Simulation summary

We ran r2SCAN on Ca3Lu4O9 (#146) and found that its formation energy is -3.53 eV/atom.
When BaCa3Au2O4Cl2 (#6) is calculated with HSE06, the formation energy is -2.16 eV/atom.
When CdMg2Zn2O5 (C2) is calculated with MACE-MPA-0 (machine-learned potential), the formation energy is -1.95 eV/atom.
When ordered Zn0.25Hg0.75Te (#215) is calculated with LDA (remark: doubtful: it includes the strain energy of another functional's geometry), the formation energy is -0.18 eV/atom.
When Ga2AlBAs4 (#8) is calculated with PET-OMat-S (machine-learned potential), the formation energy is -0.18 eV/atom.
We ran LDA on TiPdGe (P63mc) (remark: doubtful: it includes the strain energy of another functional's geometry) and found that its formation energy is -0.69 eV/atom.
We ran r2SCAN on K3H2F (#71) and found that its formation energy is -1.16 eV/atom.
We ran r2SCAN+rVV10 on Cd3Zn2S2Te3 (#44) (remark: doubtful: it includes the strain energy of another functional's geometry) and found that its formation energy is -0.63 eV/atom.
We ran MACE-MPA-0 (machine-learned potential) on Mg4Zn3 (#176) and found that its formation energy is -0.04 eV/atom.
We ran SevenNet-0 (machine-learned potential) on BeAg2I4 (#121) and found that its formation energy is -0.54 eV/atom.
When TaNb2W2Si10 (#69) is calculated with r2SCAN-L (remark: doubtful: it includes the strain energy of another functional's geometry), the formation energy is -0.26 eV/atom.
We ran r2SCAN+rVV10 on Ga2Te5 (Cmc21) and found that its formation energy is -0.28 eV/atom.
We ran HSE06 on Au5Ag2Cu (I4/mmm) (remark: doubtful: it includes the strain energy of another functional's geometry) and found that its formation energy is -0.05 eV/atom.
When Cu3Sn (#221) is calculated with HSE06 (remark: doubtful: it includes the strain energy of another functional's geometry), the formation energy is -0.01 eV/atom. In experiments on Cu3Sn (phase not stated), the formation enthalpy is -8 kcal/mol (298 K).
When ZrTi3Co4Ge4 (#6) is calculated with r2SCAN, the formation energy is -0.60 eV/atom.
When La3Mn2Sb3O14 (#166) is calculated with PBEsol, the formation energy is -2.30 eV/atom.
When Sb2OS2 (Cmc21) is calculated with rSCAN (remark: doubtful: it includes the strain energy of another functional's geometry), the formation energy is -0.60 eV/atom.
When NaLi2LaP2 (#164) is calculated with BLYP+D3 (remark: doubtful: it includes the strain energy of another functional's geometry), the formation energy is -1.17 eV/atom.
When a sheet of Nb3S4 (P-3m1) (1 layer) is calculated with vdW-DF (remark: doubtful: it includes the strain energy of another functional's geometry), the formation energy is -1.12 eV/atom.
We ran PET-OMat-S (machine-learned potential) on RhCo (#123) and found that its formation energy is 0.07 eV/atom.
We ran MS0 on Mg8S3O2SeTe2 (#25) (remark: doubtful: it includes the strain energy of another functional's geometry) and found that its formation energy is -1.51 eV/atom.
When majindeite (Mg2Mo3O8) is calculated with vdW-DF2 (remark: doubtful: it includes the strain energy of another functional's geometry), the formation energy is -2.51 eV/atom.
We ran r2SCAN on Pt3In (I4/mmm) and found that its formation energy is -0.36 eV/atom.
When Pt2GaSi (P21/m) is calculated with HSE06 (remark: doubtful: it includes the strain energy of another functional's geometry), the formation energy is -0.86 eV/atom.
When Mg6RhAg (I4/mmm) is calculated with PET-OMat-S (machine-learned potential), the formation energy is -0.21 eV/atom.
When RuIr3 (R-3m) is calculated with SevenNet-0 (machine-learned potential), the formation energy is 0.01 eV/atom.
We ran r2SCAN+D3(BJ) on a 2D sheet of Ta4WSe10 (#8) (1-layer slab) and found that its formation energy is -0.77 eV/atom.
We ran MS-B86bl on W2S2SeTe (Cm) (remark: doubtful: it includes the strain energy of another functional's geometry) and found that its formation energy is -0.45 eV/atom.
We ran PBEsol on MnVCo4Sn6 (Immm) and found that its formation energy is -0.10 eV/atom.
When TiNb3S8 (#164) is calculated with HSE06+D3(BJ) (remark: doubtful: it includes the strain energy of another functional's geometry), the formation energy is -1.28 eV/atom.
When V3SnGe5 (#5) is calculated with BLYP (remark: doubtful: it includes the strain energy of another functional's geometry), the formation energy is 0.24 eV/atom.
We ran r2SCAN+SOC on ordered Ta0.25Nb0.75Pd2 (#71) (remark: doubtful: it includes the strain energy of another functional's geometry) and found that its formation energy is -0.41 eV/atom.